Formula, Symmetry, Functional, Result
Sn3TaTi12, Pmmm, r2SCAN, Bader volume averaged over Ti sites 14.3 Å3; Bader volume averaged over Ta sites 29.5 Å3; Bader volume averaged over Sn sites 28.9 Å3
VOI, Pmmn, r2SCAN+U+rVV10, Bader volume averaged over V sites 9.4 Å3; Bader volume averaged over O sites 12.6 Å3; Bader volume averaged over I sites 40.1 Å3
AuRbPo2, P4/mbm, r2SCAN+rVV10, Bader volume averaged over Rb sites 28.5 Å3; Bader volume averaged over Au sites 30.1 Å3; Bader volume averaged over Po sites 44.0 Å3
Sc4Pd2CuAg, R-3m, r2SCAN, Bader volume averaged over Sc sites 11.3 Å3; Bader volume averaged over Pd sites 26.8 Å3; Bader volume averaged over Cu sites 21.5 Å3; Bader volume averaged over Ag sites 24.5 Å3
AgGaCl5, C2/c, r2SCAN+rVV10, Bader volume averaged over Ag sites 17.4 Å3; Bader volume averaged over Ga sites 10.9 Å3; Bader volume averaged over Cl sites 30.6 Å3
Sn3GaIn2, Cmmm, r2SCAN, Bader volume averaged over In sites 25.3 Å3; Bader volume averaged over Ga sites 20.3 Å3; Bader volume averaged over Sn sites 27.6 Å3
Mg2SrBaF8, I-4, r2SCAN, Bader volume averaged over Ba sites 22.9 Å3; Bader volume averaged over Sr sites 16.4 Å3; Bader volume averaged over Mg sites 5.1 Å3; Bader volume averaged over F sites 16.7 Å3
MoWSe2S2, P-6m2, r2SCAN+rVV10, Bader volume averaged over W sites 13.0 Å3; Bader volume averaged over Mo sites 13.4 Å3; Bader volume averaged over Se sites 23.3 Å3; Bader volume averaged over S sites 21.4 Å3